Compound, Space group, Case, Theory, Remark, Substitution energy [eV]
cubic intermetallic TaFe4Rh, F-43m, "Ni-for-Fe substitution, on 1 of 16 sublattice sites", PBEsol, -, -0.13
cubic KBaSb (potassium barium antimonide), F-43m, "Te-for-Sb substitution, on 1 of 8 sublattice sites", LDA, doubtful: it includes the strain energy of another functional's geometry, -0.72
monoclinic intermetallic La2Pt3Zn2, P2_1/m, "Ga-for-Zn substitution, on 1 of 8 sublattice sites", HSE06, -, -0.42
monoclinic La2SiO5, -, "Ti-for-La substitution (8-fold site), on 1 of 8 sublattice sites", PBEsol, -, 3.97
HfPtSi, Pnma, "Bi substituting for Si, 1 in 8", r²SCAN, -, 3.37
wurtz-stannite Ag2CdSiS4, -, "Pb-for-Ag substitution, on 1 of 8 sublattice sites", HSE06, -, 1.58
monoclinic MgCd3Hg2S6 (magnesium cadmium mercury sulfide), Cm, "Ga-for-Hg substitution (site 1 of 2), on 1 of 6 sublattice sites", r²SCAN+rVV10, doubtful: it includes the strain energy of another functional's geometry, -0.55
trigonal SnPt3Se8 (tin platinum selenide), P-3m1, "Nb-for-Pt substitution (site 1 of 2), on 1 of 9 sublattice sites", r²SCAN+D3(BJ), -, -0.47
tetragonal Zr4RhGe (zirconium rhodium germanide), I422, "Hf-for-Zr substitution, on 1 of 16 sublattice sites", MACE-MPA-0 (machine-learned potential), -, 0.05
pilsenite (Bi4Te3), -, "Ag-for-Bi substitution (6-fold site), on 1 of 16 sublattice sites", HSE06, -, 0.56
cubic Fe7GaN2 (iron gallium nitride), Fm-3m, "S-for-N substitution, on 1 of 8 sublattice sites", mBEEF, doubtful: it includes the strain energy of another functional's geometry, 1.95
cubic intermetallic Ru3Sn7, Im-3m, "In-for-Sn substitution (7-fold site), on 1 of 28 sublattice sites", r²SCAN, doubtful, 0.44
trigonal Zn8S3Se3Te2, P3m1, "Sb-for-Te substitution (site 1 of 2), on 1 of 6 sublattice sites", SevenNet-l3i5 (machine-learned potential), -, 1.16
cubic intermetallic AgCu4Sn, F-43m, "In-for-Sn substitution, on 1 of 4 sublattice sites", r²SCAN, -, -0.22
trigonal NbS (niobium sulfide), P3m1, "Pb-for-Nb substitution, on 1 of 18 sublattice sites", AM05, doubtful: it includes the strain energy of another functional's geometry, 3.99
wurtzite-stannite MgCu2SiS4, -, "Pd-for-Si substitution, on 1 of 4 sublattice sites", vdW-DF-cx, doubtful: it includes the strain energy of another functional's geometry, 2.85
monoclinic In5Ga2P5As2, Cm, "Ge-for-Ga substitution (next to 4 P), on 1 of 6 sublattice sites", HSE06, doubtful: it includes the strain energy of another functional's geometry, 1.68
rhombohedral InGa2B2As5, R3m, "Al-for-B substitution (site 2 of 2), on 1 of 8 sublattice sites", LDA, doubtful: it includes the strain energy of another functional's geometry, -2.02
tetragonal SrCuSi3 (strontium copper silicide), I4mm, "Ge-for-Si substitution (5-fold site), on 1 of 27 sublattice sites", r²SCAN, -, 0.03
tetragonal MgCdZn2Se4 (magnesium cadmium zinc selenide), I-42m, "P-for-Se substitution, on 1 of 16 sublattice sites", r²SCAN, -, 2.42
tetragonal intermetallic NbPt12Zn3, P4/mmm, "Ag-for-Pt substitution (site 1 of 5), on 1 of 24 sublattice sites", PBEsol, -, 1.30
tetragonal Ag2CuSiS4, I-4, "Sb-for-Cu substitution, on 1 of 4 sublattice sites", MS-PBEl, doubtful: it includes the strain energy of another functional's geometry, 0.45
orthorhombic ordered Mg0.5Zn0.5S, Pmn2_1, "Cd-for-Zn substitution, on 1 of 16 sublattice sites", MACE-MPA-0 (machine-learned potential), -, 0.34
monoclinic intermetallic Co9AgCu2, C2/m, "Au-for-Cu substitution, on 1 of 8 sublattice sites", PBEsol, -, 0.23
monoclinic Fr2Na3I5 (francium sodium iodide), C2/m, "Mg-for-Na substitution (6-fold site), on 1 of 9 sublattice sites", PBEsol, -, 2.13
cubic BeHg3Te4 (beryllium mercury telluride), P-43m, "Ga-for-Hg substitution, on 1 of 12 sublattice sites", MACE-MPA-0 (machine-learned potential), -, 0.01
Ba2Pd3AuIn4, C222, "La substituting for Ba, 1 in 6", PBEsol, -, -0.17
orthorhombic Mg2NiO4 (magnesium nickel oxide), Imma, "Pt-for-Ni substitution, on 1 of 4 sublattice sites", PBEsol, -, 0.10
tetragonal intermetallic ScTiAg4, P4/mmm, "Pt-for-Ag substitution (next to 5 Ag, 4 Sc and 1 Ti), on 1 of 16 sublattice sites", HSE06, -, -2.03
tetragonal intermetallic Sc2Sn3Bi, I4_1/amd, "Sb-for-Sn substitution (next to 2 Bi, 6 Sc and 4 Sn), on 1 of 12 sublattice sites", LDA, doubtful: it includes the strain energy of another functional's geometry, -0.18
B20 PdAl, -, "Li-for-Pd substitution, on 1 of 16 sublattice sites", LDA, doubtful: it includes the strain energy of another functional's geometry, 1.19
tetragonal Ba2Zn2AsSbF2, P4mm, "Au-for-Zn substitution, on 1 of 8 sublattice sites", PBEsol, -, 0.30